DFT results

| Compound | Space group | Case | Method | Remark | Result |
|---|---|---|---|---|---|
| tetragonal Rh₄InSe₈ | I-4m2, No. 119 | - | HISS | - | near-Fermi-level density of states (DOS, window half-width ≈ 0.4 eV) 0.439 states/eV per atom |
| cubic CaPt₄Ag | F-43m, No. 216 | neutral missing Pt atom (VPt), cell size N_atoms = 24 | BEEF-vdW | - | near-Fermi-level density of states (DOS, window half-width ≈ 0.4 eV) 0.563 states/eV per atom |
| tetragonal MgNiSi | I4/mmm, No. 139 | neutral antisite Si on the Mg sublattice (SiMg), cell size N_atoms = 30 | BEEF-vdW | - | near-Fermi-level density of states (DOS, window half-width ≈ 0.4 eV) 0.455 states/eV per atom |
| tetragonal MgMnPd₆ | I4mm, No. 107 | - | r2SCAN+rVV10 | - | near-Fermi-level density of states (DOS, window half-width ≈ 0.4 eV) 0.713 states/eV per atom; spin polarization around the Fermi energy -9.63 %; highest spin moment of any atom 4.289 Bohr magnetons |
| trigonal Hf₅Si₃ | P-31m, No. 162 | substitutional Sr on the Hf site (SrHf) (15-fold site), substitution level 1/30 | DFT-r2SCAN | - | near-Fermi-level density of states (DOS, window half-width ≈ 0.4 eV) 0.461 states/eV per atom |
| trigonal ScPtGa | P31m, No. 157 | substitutional Ge on the Ga site (GeGa), substitution level 1/9 | r2SCAN+D3(BJ)-ATM+SOC | - | near-Fermi-level density of states (DOS, window half-width ≈ 0.4 eV) 0.489 states/eV per atom |
| rhombohedral Ti₂Si₂MoC₅ | R3m, No. 160 | neutral missing C atom (VC) (next to 1 Mo and 3 Si), cell size N_atoms = 40 | DFT-r2SCAN | - | near-Fermi-level density of states (DOS, window half-width ≈ 0.4 eV) 0.295 states/eV per atom |
| Sr3TiAl2O9 | P-3m1 | - | OFR2 | doubtful: the average over energy may be far from the value at the Fermi level itself, and can even change the other way | near-Fermi-level density of states (DOS, window half-width ≈ 0.4 eV) 0.552 states/eV per atom |
| CaMgIn | I4/mmm | Ag substituting for Mg, 1 in 10 | DFT (LDA) | - | near-Fermi-level density of states (DOS, window half-width ≈ 0.4 eV) 0.623 states/eV per atom |
| orthorhombic TaWS₄ | Pmmn, No. 59 | substitutional Nb on the Ta site (NbTa), substitution level 1/4 | vdW-DF-C09 | - | near-Fermi-level density of states (DOS, window half-width ≈ 0.4 eV) 0.481 states/eV per atom |
| cubic PdAgZnIn | F-43m, No. 216 | substitutional Au on the Zn site (AuZn), substitution level 1/8 | vdW-DF2 | - | near-Fermi-level density of states (DOS, window half-width ≈ 0.4 eV) 0.303 states/eV per atom |
| tetragonal CrCo₅As | P4/mmm, No. 123 | neutral antisite Co on the Cr sublattice (CoCr), cell size N_atoms = 28 | DFT-r2SCAN | doubtful | near-Fermi-level density of states (DOS, window half-width ≈ 0.4 eV) 0.906 states/eV per atom; spin polarization around the Fermi energy -69.85 %; net spin magnetization integrated over the cell 15.39 Bohr magnetons; highest spin moment of any atom 2.487 Bohr magnetons |
| orthorhombic Mg₁₄NiSn | Amm2, No. 38 | - | DFT-PBEsol | - | near-Fermi-level density of states (DOS, window half-width ≈ 0.4 eV) 0.406 states/eV per atom |
| tetragonal La₂Au₄GaSi₃ | P-4m2, No. 115 | - | rVV10 | - | near-Fermi-level density of states (DOS, window half-width ≈ 0.4 eV) 0.371 states/eV per atom |
| tetragonal Mn₂Pt₁₀AsP | I4/mmm, No. 139 | - | DFT-r2SCAN | - | near-Fermi-level density of states (DOS, window half-width ≈ 0.4 eV) 0.429 states/eV per atom; spin polarization around the Fermi energy 22.02 %; G_VRH 75.96 GPa; VRH-averaged elastic modulus E 204.3 GPa; highest Γ-point phonon frequency of the simulation cell 303.5 cm⁻¹; highest spin moment of any atom 4.283 Bohr magnetons |
| r-TiAl₂ | - | - | r2SCAN+rVV10 | - | near-Fermi-level density of states (DOS, window half-width ≈ 0.4 eV) 0.415 states/eV per atom |
| trigonal Ga₂Al₆N₇P | P3m1, No. 156 | substitutional Pb on the Al site (PbAl) (site 6 of 6), substitution level 1/18 | DFT-r2SCAN | - | near-Fermi-level density of states (DOS, window half-width ≈ 0.4 eV) 0.058 states/eV per atom |
| monoclinic Ti₄Nb₃ | P2₁/m, No. 11 | neutral missing Nb atom (VNb) (site 2 of 3), cell size N_atoms = 28 | DFT-HSE06 | - | near-Fermi-level density of states (DOS, window half-width ≈ 0.4 eV) 1.021 states/eV per atom |
| hexagonal Sc₂SbBi | P6₃/mmc, No. 194 | substitutional Ti on the Sc site (TiSc), substitution level 1/16 | DFT-PBEsol | - | near-Fermi-level density of states (DOS, window half-width ≈ 0.4 eV) 0.390 states/eV per atom |
| rhombohedral TiV₃O₆ | R3m, No. 160 | neutral C interstitial defect (Cᵢ), cell size N_atoms = 30 | MGGAC | - | near-Fermi-level density of states (DOS, window half-width ≈ 0.4 eV) 0.297 states/eV per atom; spin polarization around the Fermi energy 57.36 %; net spin magnetization integrated over the cell 6.985 Bohr magnetons; highest spin moment of any atom 1.962 Bohr magnetons |
| cubic NaInGe | F-43m, No. 216 | - | DFT-r2SCAN | - | near-Fermi-level density of states (DOS, window half-width ≈ 0.4 eV) 0.064 states/eV per atom |
| Ni7Zn3 | C2/m | Al substituting for Ni (site 2 of 4), 7.14% Al | DFT-r2SCAN | - | near-Fermi-level density of states (DOS, window half-width ≈ 0.4 eV) 0.725 states/eV per atom; spin polarization around the Fermi energy -34.86 %; net spin magnetization integrated over the cell 3.122 Bohr magnetons; highest spin moment of any atom 0.441 Bohr magnetons |
| rhombohedral Y₈SiBi₃Te₄ | R-3m, No. 166 | - | r2SCAN+rVV10 | - | near-Fermi-level density of states (DOS, window half-width ≈ 0.4 eV) 0.346 states/eV per atom |
| cubic Sr₂TiAlO₆ | Fm-3m, No. 225 | neutral missing O atom (VO), cell size N_atoms = 40 | DFT-PBEsol | - | near-Fermi-level density of states (DOS, window half-width ≈ 0.4 eV) 0.332 states/eV per atom |